Compound  Symmetry  Case  Theory  Remark  Energy per atom referenced to the Cm-ordered phase with 14% unlike pairs [meV atom⁻¹]
Pb$_{2}$Sn$_{2}$HgS$_{5}$  Cm  Cm order with 38% unlike pairs  DFT-HSE06  doubtful: it includes the strain energy of another functional's geometry  0.407